Compound  System  Theory  Remark  Result
SiH(CH3)3 on Mo(110) with 2.9 preadsorbed (CH3)3CN per nm²  1.75 nm² surface supercell  rev-vdW-DF2  -  C–Si bond length in the adsorbate 1.88 Å; Si–H bond length in the adsorbate 1.50 Å
cyclo[C(CH3)(SiI)CHCHCHCH]* on Sc/Si-terminated ScSi (010) (cell axes c < a < b)  -  rev-vdW-DF2  some starts fell apart, so it may be short-lived  C–Si bond length in the adsorbate 1.98 Å; Si–I bond length in the adsorbate 2.75 Å; C–H bond length in the adsorbate 1.17 Å